[HISS] LaCuS2 (P3m1), +2.25% shear strain between [0001] and [1-100]: theoretical minimum direct energy gap = 3.454 eV, elastic strain energy = 0.699 meV/atom, τ = 0.443 GPa
[HSE] trigonal LiCsGeF₆ (P312), (0001)-plane biaxial strain: +1.5%: theoretical minimum direct energy gap = 8.491 eV, elastic strain energy = 1.192 meV/atom, average in-plane stress (tensile positive) = 0.725 GPa